Q: What does RPBE//r2SCAN+rVV10 give for the reaction Br* + H* → HBr(g) (recombinative desorption) at neighbouring atoms of two dimers in one row (Si-Br and Si-H) on otherwise uncovered silicon (001) surface with 2×1 periodicity (lateral cell area of 2.36 nm²) (remark: not checked against measurements; the reference surface relaxed to a lower form)?
A: The reaction energy to the separated products is 2.07 eV.

Task: estimate the harmonic transition-state theory on rev-vdW-DF2 result for the reaction Ni(EtCp)2* + H* → Ni(EtCp)* + EtCpH* on Ni/Si-terminated NiSi(111) (EtCpH: 1-ethylcyclopentadiene) (remark: this method missed its lab check on barriers; the path may rise further; only an estimate, as no saddle converged).
Answer: log₁₀(k_1/s⁻¹), forward step, per site with θ = 1 for each adsorbed reactant, T = 200 °C -6.5, log₁₀(k_1/s⁻¹), forward step, per site with θ = 1 for each adsorbed reactant, T = 300 °C -3.1, log₁₀(k_1/s⁻¹), forward step, per site with θ = 1 for each adsorbed reactant, T = 400 °C -0.6 and log10 of the site-normalized backward rate constant in s⁻¹ at unit coverages, 300 °C -22.0

Q: What does r2SCAN on r2SCAN+rVV10 geometries give for an isolated slab with 8 metal-atom layers built from bulk ferroelectric Pca21 HfO₂ in the (101) orientation (polar direction [001], HCl taken up on top and bottom (3 each per 36 Å² cell), faces identified by the polarization of the freshly cut slab) (remark: not checked against measurements)?
A: The energy of the uncleaved crystal above the bulk monoclinic phase (space group P21/c) is 61.7 meV per cation.

Q: What does LAK + Boltzmann transport with a constant mean free path give for Ni2HfGa [Fm-3m] (r2SCAN structure) (remark: not checked against measurements)?
A: The Δρ_⊥/ρ_0 (orbital, averaged over three axes, Bλ = 100 T·nm) is 1.4 %, the Δρ_⊥/ρ_0 (orbital, averaged over three axes, Bλ = 1000 T·nm) is 38 %, the longitudinal orbital magnetoresistance Δρ/ρ at Bℓ = 100 T nm, averaged over three axes is 0.84 % and the longitudinal orbital magnetoresistance Δρ/ρ at Bℓ = 1000 T nm, averaged over three axes is 13 %.

Task: estimate the ωB97M-V/SMD//B3LYP-D4 result for the aqueous cleavage of the Ge-Si bond of Ge(OSiH3)(SiH3)2-SiH3 (a cluster model of SiGe under its native oxide) by water (neat H₂O, direct path not via an adduct, 3 added explicit H₂O) (remark: this method missed its lab check; ωB97M-V's barriers for Ge and SiGe are far above those from measured etch rates).
Answer: gas-phase electronic contribution to the activation free energy at 25 °C 152.1 kJ/mol, implicit solvation contribution to the free energy barrier at 25 °C -26.4 kJ/mol, ZPE correction to the activation free energy at 25 °C -6.2 kJ/mol, thermal enthalpy part of the Gibbs energy barrier at 25 °C -0.4 kJ/mol and entropic barrier −TΔS‡ at 25 °C 46.0 kJ/mol

Q: What does DFT-r2SCAN give for the 24 In atoms in amorphous InGaZnO4 of low density (5.53 g/cm³) (defect-free, quenched sample 7) (remark: not checked against measurements; a learned potential made the glass)?
A: The mean In 1s core-level binding-energy shift in the initial-state approximation for the 15 sites bonded to 5 O, with respect to the mean of all In sites is 0.03 eV and the mean In 1s core-level binding-energy shift in the initial-state approximation for the 8 sites bonded to 6 O, with respect to the mean of all In sites is -0.09 eV.

Task: estimate the ωB97X-D3(BJ) result for the formation of RhHCl₂(CO) from RhCl(CO) and HCl by gas-phase oxidative addition.
Answer: distance in the product between the formerly bonded Cl and H atoms 2.76 Å, Mayer bond order between the formerly bonded Cl and H atoms in the product 0.00, d(Rh–Cl) of the new bond in the product 2.25 Å, BO_Mayer(Rh–Cl) of the new bond in the product 0.93, d(Rh–H) of the new bond in the product 1.49 Å and BO_Mayer(Rh–H) of the new bond in the product 0.90

Q: What does transition-state theory on optB88-vdW//r2SCAN+rVV10 give for (ethylcyclopentadienyl)(pyrrolyl)ruthenium adsorbed on amorphous TiO2 with 4.1 OH per nm² (1.46 nm² cell, gas at 10 Pa) (remark: not checked against measurements; one patch of a glass that a learned potential made)?
A: The common logarithm of the fraction of sites occupied by the intact molecule at equilibrium at 250 °C, disregarding reactions is 0.0.